dehydrated amorphous SiO2 with strained, exposed Si sites and 1.4 free OH/nm², C atom (bonded to N and 2 C; C-N 1.37 Å, C-C 1.39 to 1.40 Å) of intact adsorbed benzotriazole, coverage 0.69 × 10¹⁴ cm⁻² by r2SCAN ΔSCF on r2SCAN+rVV10 geometries (remark: its lab check passed, but had no case like this; one small patch, and a learned potential made the glass; the surface is metastable, as it has a lower form) -> core-level C 1s binding energy (from the vacuum level of the adsorbate-free surface, calibrated to one measured line) 293.13 eV